First-principles data

Task: estimate the rev-vdW-DF2 result for CH3CHCHCH2 adsorbed on Rh(111).
Answer: shortest bond from adsorbate C to surface Rh 2.10 Å and longest C-C bond length within the adsorbate 1.51 Å